Calculated properties

| compound | case | functional | remark | result |
|---|---|---|---|---|
| amorphous SiO2 with 4.1 OH groups/nm² | surface O atom (bonded to Si, and to Si of the adsorbate; 0.3 Å below the adsorbate-free surface's top heavy atom; one of 2 alike) beside the adsorbed product of the step O-H* + O-SiH(NMe2)2* → (O)2SiH(NMe2)* + HNMe2 (earlier: SiH(NMe2)3 binds at O-H and loses NMe2 as HNMe2), adsorbed at an areal density of 0.69/nm² | PBEsol ΔSCF on r2SCAN+rVV10 geometries | its lab check passed, but had no case like this; one small patch, and a learned potential made the glass; the surface is metastable, as it has a lower form; the product may have lower forms | O 1s binding energy (referenced to the vacuum level of the adsorbate-free surface, calibrated to one measured line) 538.11 eV; O 1s CLS relative to the substrate component -0.05 eV |
| aqueous equilibrium [NbO(OH)4(H2O)]⁻ + C2H2O4 ⇌ [NbO(C2O4)(OH)2(H2O)]⁻ + 2 H2O | ligand, in any protonation state: oxalate | DLPNO-CCSD(T)/CBS//B3LYP-D4 plus ωB97M-V/SMD solvation with no outer waters | not checked against measurements, and ωB97M-V/SMD's mean absolute error on binding constants is 8.1 log units | log10(Keq) at T = 25 °C 20.3 |
| Si(100)-(2×1), with one H on each dimer atom | etch step (*Si)SiF3 → *SiF + SiF2(g) (SiF2 leaving; once the site has reacted with 2 HF), 1.18 nm² cell | ωB97M-V//r2SCAN+rVV10 | not checked against measurements | ΔE_rxn (to adsorbed products) 1.54 eV |
| SiO2/Si0.75Ge0.25(001) strained to Si | Si dangling bond (backed by two Si and one Ge, a model of the Pb1 centre) near the interface, 1.0 Å into the Si0.75Ge0.25 from interface 1, total charge +1, reaction: Si-H + H on an anion → bare Si + H2 | DFT-HSE06 | one path at one site in one model; the H2 is bound to the site; the reactants have a lower arrangement; this method missed its lab check | energy of the initial configuration referenced to the lone neutral dangling bond, a free H2 molecule and a hole at the Si0.75Ge0.25 VBM 0.11 eV |
| isolated neutral Cr–Re atom pair | most stable electronic state found within the spin-unrestricted approach | scalar-relativistic r2SCAN | - | net number of unpaired electrons at 1.3 Å 1; net number of unpaired electrons at 1.4 Å 1; net number of unpaired electrons at 1.5 Å 1; net number of unpaired electrons at 1.6 Å 1 |
| silicon monovacancy near the interface of Si4O5N2 with the (001) face of silicon | 3.3 Å into the Si from interface 2, Si coordination 4 | HISS | one site in one model; shallow levels aren't counted; includes a wider rearrangement of the stack; the carrier is trapped on other atoms nearby; probably a metastable form | thermodynamically stable charge state with the Fermi level at the Si valence band maximum 1 e; stable charge q with the Fermi energy at the bottom of the Si conduction band -2 e |
| Ta at the Ru/TiN coincidence phase boundary, (0001) plane of Ru against the N-terminated (111) plane of TiN | Ru replaced by a solute atom 0.8 Å from the interface, coverage one solute per 1.01 nm², 16 and 13 surface cells matched, relative rotation 13.9°, TiN strained 0.3% and 0.3% | DFT-r2SCAN | not checked against measurements; an idealized interface, with no sites tried inside the TiN | dopant or impurity segregation energy, bulk Ru substitutional site as zero (negative if trapped) -1.79 eV |
| fluorinated monoclinic HfO2(-111) with a surface F density of 18.3 × 10¹⁴ cm⁻² | surface Hf atom (bonded to 4 F and 4 O; 2.3 Å below the adsorbate-free surface's top heavy atom) beside intact adsorbed EtOH, adsorbed at an areal density of 0.76/nm² | HSE06 ΔSCF on r2SCAN+rVV10 geometries | its lab check passed, but had no case like this; the surface is metastable, as it has a lower form; a bond of the surface opens; less sure for a transition metal in a compound | Hf 4f7/2 CLS relative to the substrate component 1.07 eV |
| Cl adatom on Rh(211) precovered with 7.5 O atoms per nm² | supercell area of 1.07 nm² | rev-vdW-DF2 | this method missed its lab check on clean surfaces | E_ads (negative if bound) -3.15 eV; E_ads − E_ads(clean surface), positive if weaker 0.73 eV |
| gas-phase reaction InMe(OH)2 → In(OH)2 + Me | - | a collision-limit estimate on CCSD(T)//PBE0-D3(BJ) | not checked against measurements | upper-bound log10 k(p→∞) at 200 °C, with k in s⁻¹ -11.4; upper-bound log10 k(p→∞) at 300 °C, with k in s⁻¹ -6.3; upper-bound log10 k(p→∞) at 400 °C, with k in s⁻¹ -2.8 |
| InGaZnO4 in the amorphous state | H atom (neighbours Ga at 1.65 Å (which has 3 O), Zn at 1.72 Å (3 O); nearest O at 2.75 and 2.85 Å) at an O vacancy holding one H (charge 0; as H on metal; the missing O was bonded to 1 Ga and 2 Zn; nearest metals Ga at 1.7 Å, Zn at 2.1 Å, In at 2.6 Å, Zn at 3.0 Å and Zn at 3.4 Å) | DFT-r2SCAN | not checked against measurements; a learned potential made the glass; this form is never the stable one in HSE06 | ¹H a_iso 32.1 MHz; ¹H hyperfine coupling tensor principal component (smallest in magnitude) 28.6 MHz; principal value of A(¹H) with the second-largest magnitude 29.4 MHz; largest-magnitude principal value of the ¹H hyperfine tensor 38.3 MHz |
| Y-doped antipolar orthorhombic Pbca ZrO2 with 6.25% Y on the cation sites and 1.56% charge-compensating O vacancies on the O sites | +3% biaxial strain relative to the polar phase's (001) plane, lowest-energy orientation for this phase, one Zr30Y2O63 SQS cell | r2SCAN+rVV10 | not checked against measurements | energy referenced to the polar Pca21 film -22.6 meV per formula unit |
| entrance-channel complex of the gas-phase RuCl2(CO)3 + BH3 → RuHCl(CO)3 + BH2Cl exchange reaction | total electron spin 0 | ωB97X-D3(BJ) | - | distance between the B and Cl atoms that become bonded in the reaction 3.30 Å; bond order (Mayer) of the B–Cl bond formed on going from reactants to products 0.00 |
| polar orthorhombic (Pca21) ZrO2 with Ba on 3.12% of the cation sites and compensating vacancies on 1.56% of the O sites | (111) film at 0% biaxial strain, one quasi-random Zr31BaO63 cell | HSE06 on r2SCAN+rVV10 geometries | not checked against measurements | calculated energy band gap (counting any defect levels) 5.3 eV |
| HNMe2 adsorbed on fluorinated anatase TiO2(101), with 5.2 terminal F and 5.2 bridging F per nm² | not dissociated, surface concentration 0.86E14 cm-2 | RPBE-D3//r2SCAN+rVV10 | not checked against measurements | adsorption energy E_ads (negative = exothermic) -0.79 eV |
| monoclinic Ga2O3 | Va_Ga center, charge -2, spin 1/2, on the Ga site with 4 O at a mean 1.84 Å, about Cs symmetry, nucleus: O with 2 Ga at 1.98 Å, with the most spin | r2SCAN on HSE06 geometries | the state is in doubt; in a test radical the isotropic part was over 25% off the all-electron value | ¹⁷O A_iso -101 MHz; electron–nuclear dipolar coupling constant T for ¹⁷O (A∥ = A_iso + 2T) -131 MHz |